We ran r2SCAN on Ni2Ga3 in P-3m1 and found that its mean Bader basin volume (Ni) is 12.9 Å³ and its mean Bader basin volume (Ga) is 14.1 Å³.

When AgO6ScSi2 in C2/c is calculated with r2SCAN, the mean Bader basin volume (Ag) is 17.8 Å³, the mean Bader basin volume (Sc) is 8.3 Å³, the mean Bader basin volume (Si) is 2.8 Å³ and the mean Bader basin volume (O) is 14.2 Å³.

When HgSn2I4 in R-3m is calculated with r²SCAN+rVV10, the mean Bader basin volume (Hg) is 45.7 Å³, the mean Bader basin volume (Sn) is 25.0 Å³ and the mean Bader basin volume (I) is 46.6 Å³.

When GeMg2Pt2 in C2/c is calculated with r2SCAN, the mean Bader basin volume (Mg) is 6.1 Å³, the mean Bader basin volume (Pt) is 27.8 Å³ and the mean Bader basin volume (Ge) is 19.3 Å³.

We ran r²SCAN+U on CaNa2O4U in P2/m and found that its mean Bader basin volume (Na) is 8.7 Å³, its mean Bader basin volume (Ca) is 11.8 Å³, its mean Bader basin volume (U) is 17.3 Å³ and its mean Bader basin volume (O) is 17.0 Å³.

We ran r2SCAN on CuAu12Al6 in R-3 and found that its mean Bader basin volume (Cu) is 11.4 Å³, its mean Bader basin volume (Au) is 22.6 Å³ and its mean Bader basin volume (Al) is 6.7 Å³.

We ran r2SCAN on GeRh4Zn5 in C2/m and found that its mean Bader basin volume (Rh) is 16.6 Å³, its mean Bader basin volume (Zn) is 11.4 Å³ and its mean Bader basin volume (Ge) is 12.8 Å³.

We ran r2SCAN on Sc4FeSb in C2/c and found that its mean Bader basin volume (Sc) is 15.5 Å³, its mean Bader basin volume (Fe) is 27.9 Å³ and its mean Bader basin volume (Sb) is 41.7 Å³.

We ran r2SCAN on Pd6SnTe2 in I4mm and found that its mean Bader basin volume (Pd) is 17.0 Å³, its mean Bader basin volume (Sn) is 15.7 Å³ and its mean Bader basin volume (Te) is 26.6 Å³.

We ran r²SCAN+rVV10 on LiTl2YBr6 in P21/c and found that its mean Bader basin volume (Li) is 3.9 Å³, its mean Bader basin volume (Tl) is 31.5 Å³, its mean Bader basin volume (Y) is 14.6 Å³ and its mean Bader basin volume (Br) is 37.2 Å³.

When MnV5 in C2/m is calculated with r2SCAN, the mean Bader basin volume (V) is 12.4 Å³ and the mean Bader basin volume (Mn) is 14.9 Å³.

When TiOsSi in Ima2 is calculated with r2SCAN, the mean Bader basin volume (Ti) is 9.4 Å³, the mean Bader basin volume (Os) is 20.0 Å³ and the mean Bader basin volume (Si) is 13.3 Å³.